{"formula": "orthorhombic Mg1 O4 S1", "sg": "No. 63", "xc": "DFT (r2SCAN)", "r.m.s. amplitude of vibration of oxygen parallel to the a axis at 298 K [Å]": 0.084, "root-mean-square displacement of oxygen atoms along b at 298 K [Å]": 0.087, "O c-axis RMS displacement at 298 K [Å]": 0.089}
{"formula": "usovite-type Ba2CaCuCr2F14", "xc": "r²SCAN+U", "r.m.s. amplitude of vibration of fluorine parallel to the a axis at 298 K [Å]": 0.117, "root-mean-square displacement of fluorine atoms along b at 298 K [Å]": 0.112, "F c-axis RMS displacement at 298 K [Å]": 0.118}
{"formula": "Rb2CeO3", "sg": "C2/m", "xc": "DFT (r2SCAN)", "r.m.s. amplitude of vibration of oxygen parallel to the a axis at 298 K [Å]": 0.110, "root-mean-square displacement of oxygen atoms along b at 298 K [Å]": 0.109, "O c-axis RMS displacement at 298 K [Å]": 0.102}
{"formula": "monoclinic K1 O8 Pr1 Se2", "sg": "No. 14", "xc": "DFT (r2SCAN)", "r.m.s. amplitude of vibration of potassium parallel to the a axis at 298 K [Å]": 0.129, "root-mean-square displacement of potassium atoms along b at 298 K [Å]": 0.133, "K c-axis RMS displacement at 298 K [Å]": 0.135, "r.m.s. amplitude of vibration of praseodymium parallel to the a axis at 298 K [Å]": 0.092, "root-mean-square displacement of praseodymium atoms along b at 298 K [Å]": 0.078, "Pr c-axis RMS displacement at 298 K [Å]": 0.078}
{"formula": "monoclinic C8H10O8P2U", "sg": "No. 14", "xc": "r²SCAN+rVV10", "r.m.s. amplitude of vibration of carbon parallel to the a axis at 298 K [Å]": 0.116, "root-mean-square displacement of carbon atoms along b at 298 K [Å]": 0.139, "C c-axis RMS displacement at 298 K [Å]": 0.143, "r.m.s. amplitude of vibration of phosphorus parallel to the a axis at 298 K [Å]": 0.105, "root-mean-square displacement of phosphorus atoms along b at 298 K [Å]": 0.131, "P c-axis RMS displacement at 298 K [Å]": 0.119}
{"formula": "monoclinic As1 Ge1 Se1", "sg": "No. 12", "xc": "r²SCAN+rVV10", "r.m.s. amplitude of vibration of selenium parallel to the a axis at 298 K [Å]": 0.115, "root-mean-square displacement of selenium atoms along b at 298 K [Å]": 0.150, "Se c-axis RMS displacement at 298 K [Å]": 0.108}
{"formula": "wurtzstannite Cu2HgGeS4", "xc": "DFT (r2SCAN)", "r.m.s. amplitude of vibration of germanium parallel to the a axis at 298 K [Å]": 0.091, "root-mean-square displacement of germanium atoms along b at 298 K [Å]": 0.090, "Ge c-axis RMS displacement at 298 K [Å]": 0.088, "r.m.s. amplitude of vibration of sulfur parallel to the a axis at 298 K [Å]": 0.100, "root-mean-square displacement of sulfur atoms along b at 298 K [Å]": 0.101, "S c-axis RMS displacement at 298 K [Å]": 0.096}
{"formula": "russellite Bi2WO6", "xc": "DFT (r2SCAN)", "r.m.s. amplitude of vibration of bismuth parallel to the a axis at 298 K [Å]": 0.082, "root-mean-square displacement of bismuth atoms along b at 298 K [Å]": 0.083, "Bi c-axis RMS displacement at 298 K [Å]": 0.086, "r.m.s. amplitude of vibration of tungsten parallel to the a axis at 298 K [Å]": 0.062, "root-mean-square displacement of tungsten atoms along b at 298 K [Å]": 0.063, "W c-axis RMS displacement at 298 K [Å]": 0.060}
{"formula": "rhombohedral Cr4 La1 Se8", "sg": "No. 166", "xc": "DFT (r2SCAN)", "La c-axis RMS displacement at 298 K [Å]": 0.095, "298 K rms displacement ⟨u_⊥c²⟩^(1/2) of lanthanum atoms [Å]": 0.119, "Cr c-axis RMS displacement at 298 K [Å]": 0.109, "298 K rms displacement ⟨u_⊥c²⟩^(1/2) of chromium atoms [Å]": 0.097, "Se c-axis RMS displacement at 298 K [Å]": 0.108, "298 K rms displacement ⟨u_⊥c²⟩^(1/2) of selenium atoms [Å]": 0.100}
{"formula": "monoclinic Cr3 S1 Se3", "sg": "No. 8", "xc": "DFT (r2SCAN)", "r.m.s. amplitude of vibration of chromium parallel to the a axis at 298 K [Å]": 0.079, "root-mean-square displacement of chromium atoms along b at 298 K [Å]": 0.083, "Cr c-axis RMS displacement at 298 K [Å]": 0.082, "r.m.s. amplitude of vibration of selenium parallel to the a axis at 298 K [Å]": 0.085, "root-mean-square displacement of selenium atoms along b at 298 K [Å]": 0.080, "Se c-axis RMS displacement at 298 K [Å]": 0.080}
{"formula": "orthorhombic Ba1 Mg1 S2", "sg": "No. 59", "xc": "r²SCAN+rVV10", "r.m.s. amplitude of vibration of sulfur parallel to the a axis at 298 K [Å]": 0.107, "root-mean-square displacement of sulfur atoms along b at 298 K [Å]": 0.093, "S c-axis RMS displacement at 298 K [Å]": 0.098}
{"formula": "YbCd2", "sg": "P63/mmc", "xc": "DFT (r2SCAN)", "Yb c-axis RMS displacement at 298 K [Å]": 0.107, "298 K rms displacement ⟨u_⊥c²⟩^(1/2) of ytterbium atoms [Å]": 0.109, "Cd c-axis RMS displacement at 298 K [Å]": 0.107, "298 K rms displacement ⟨u_⊥c²⟩^(1/2) of cadmium atoms [Å]": 0.113}
{"formula": "rhombohedral Al1 Cu1 P2 S6", "sg": "No. 146", "xc": "r²SCAN+rVV10", "Cu c-axis RMS displacement at 298 K [Å]": 0.206, "298 K rms displacement ⟨u_⊥c²⟩^(1/2) of copper atoms [Å]": 0.096, "Al c-axis RMS displacement at 298 K [Å]": 0.136, "298 K rms displacement ⟨u_⊥c²⟩^(1/2) of aluminum atoms [Å]": 0.094, "P c-axis RMS displacement at 298 K [Å]": 0.126, "298 K rms displacement ⟨u_⊥c²⟩^(1/2) of phosphorus atoms [Å]": 0.081}
{"formula": "monoclinic Ag1 Cr1 Cu1 F6", "sg": "No. 15", "xc": "r²SCAN+U", "r.m.s. amplitude of vibration of chromium parallel to the a axis at 298 K [Å]": 0.101, "root-mean-square displacement of chromium atoms along b at 298 K [Å]": 0.097, "Cr c-axis RMS displacement at 298 K [Å]": 0.127, "r.m.s. amplitude of vibration of fluorine parallel to the a axis at 298 K [Å]": 0.136, "root-mean-square displacement of fluorine atoms along b at 298 K [Å]": 0.133, "F c-axis RMS displacement at 298 K [Å]": 0.157}
{"formula": "hexagonal Ca1 Zn2", "sg": "No. 194", "xc": "DFT (r2SCAN)", "Ca c-axis RMS displacement at 298 K [Å]": 0.103, "298 K rms displacement ⟨u_⊥c²⟩^(1/2) of calcium atoms [Å]": 0.099, "Zn c-axis RMS displacement at 298 K [Å]": 0.102, "298 K rms displacement ⟨u_⊥c²⟩^(1/2) of zinc atoms [Å]": 0.112}
{"formula": "orthorhombic Cl1 F1 O1 Pb2", "sg": "No. 67", "xc": "DFT (r2SCAN)", "r.m.s. amplitude of vibration of chlorine parallel to the a axis at 298 K [Å]": 0.149, "root-mean-square displacement of chlorine atoms along b at 298 K [Å]": 0.176, "Cl c-axis RMS displacement at 298 K [Å]": 0.143, "r.m.s. amplitude of vibration of fluorine parallel to the a axis at 298 K [Å]": 0.135, "root-mean-square displacement of fluorine atoms along b at 298 K [Å]": 0.149, "F c-axis RMS displacement at 298 K [Å]": 0.119}